DFT results

Calculations on the elementary step CH₂NC* → CH₂* + CN* over Al/Cu-terminated η2-CuAl(001) with lattice axes ordered b < c < a with harmonic transition-state theory on optB88-vdW//rev-vdW-DF2 (remark: the same calculation in rev-vdW-DF2 missed its lab check on barriers) yield a log10 of the forward rate coefficient in s⁻¹ at 200 °C of 3.4, a log10 of the forward rate coefficient in s⁻¹ at 300 °C of 5.3, a log10 of the forward rate coefficient in s⁻¹ at 400 °C of 6.7 and a log₁₀(k_−1/s⁻¹), reverse step, per site with θ = 1 for each reacting adsorbate, T = 300 °C of -3.2. With rev-vdW-DF2, we obtain for the reaction AlCpI* → AlI* + (Cp)* on Al/Cu-terminated θ-CuAl2(101) (remark: this method missed its lab check) an Ea from the adsorbed reactant of 0.26 eV.